Computed values

According to r²SCAN+rVV10, for the best-conducting or the mean polarisation, Hg2Ta2SeS3 (space group Pc) (wavelength: 1016, thickness: 10) has an energy of the lowest plasmon for the best-conducting or the mean polarisation of 2.05 eV.